Compound & Case & Theory & Remark & Ground-state Bader charge of Ir [e] & q_Bader(Ir) with the core hole (hole charge included) [e] \\
\hline
uncovered (111) face of iridium & surface Ir atom (bonded to 9 Ir, and to C and Co of the adsorbate; 0.1 Å above the adsorbate-free surface's top heavy atom) beside intact adsorbed CoCp2, areal coverage of 0.98 per square nanometer & r2SCAN on r2SCAN+rVV10 geometries & partly dissociated, with a bond stretched by over 18%; may be in another magnetic state & -0.01 & -0.16 \\